Simulation summary

| Compound | Space group | System | Theory | D(E) averaged from about 0.2 eV below to about 0.2 eV above E_F [states/eV per atom] | Spin polarization ratio near the Fermi energy [%] | Highest spin moment of any atom [μ_B] |
|---|---|---|---|---|---|---|
| GdNi2P2 | I4/mmm | -1.6% axial strain in the [100] direction | EV93 | 0.324 | 0.36 | 6.743 |